Calculated properties

Task: estimate the RPBE//rev-vdW-DF2 result for the Langmuir–Hinshelwood step cyclo[CCH(O)CH2CH2CHCHCH2CH2](a) + O(a) → cyclo[CCH(O)CH2CH2CCHCH2CH2](a) + OH(a) over Ir(100) (remark: not checked against measurements).
Answer: energy of reaction with all species adsorbed separately -0.59 eV